Within r2SCAN+rVV10, the ligand transfer O* + SiF4 → O-SiF3* + F*, which hands F to a top Al atom (originally bonded to 3 O) on α-Al₂O₃ (0001), clean surface (1.37 nm² cell) (remark: the saddle may be that of another motion) is found to have a zero-point correction to the activation barrier (from the adsorbed state) of -0.01 eV and a zero-point correction to the transition-state energy (relative to the separated reactants) of 0.02 eV.

The reaction SbH3(g) → SbH2* + H* (dissociative adsorption) at the two atoms of one dimer (bare Ge and bare Ge) on otherwise hydrogen-terminated Ge(001) 2x1 surface (2.56 nm² cell) was studied in r2SCAN+rVV10, where its zero-point correction to the activation barrier (from the adsorbed state) equals -0.05 eV, its zero-point correction to the transition-state energy (relative to the separated reactants) equals 0.00 eV, its zero-point correction to the adsorption energy before reaction equals 0.05 eV and its zero-point correction to the reaction energy (from the separated reactants to the product) equals 0.06 eV.

Within r2SCAN+rVV10, the reaction PH3(g) + Cl* → PH2* + HCl(g) (exchange with a surface group; the two bonds swap partners) at a surface Si atom on Cl-covered Si(001)-2×1 (2.36 nm² cell) is found to have a zero-point correction to the activation barrier (from the adsorbed state) of -0.05 eV, a zero-point correction to the transition-state energy (relative to the separated reactants) of -0.03 eV, a zero-point correction to the adsorption energy before reaction of 0.03 eV and a zero-point correction to the reaction energy (from the separated reactants to the separated products) of -0.01 eV.

The etch step (*O)3Si(OCH3) + HF(g) → (*O)2SiF(OCH3) + *OH (HF breaking the Si-O back bond) on α-cristobalite SiO2(101) with 4.9 single silanols per nm² (1.63 nm² cell) was studied in r2SCAN+rVV10, where its zero-point correction to the activation barrier (from the adsorbed state) equals -0.06 eV, its zero-point correction to the transition-state energy (relative to the separated reactants) equals 0.02 eV, its zero-point correction to the adsorption energy before reaction equals 0.08 eV and its zero-point correction to the reaction energy (from the separated reactants to the product) equals 0.10 eV.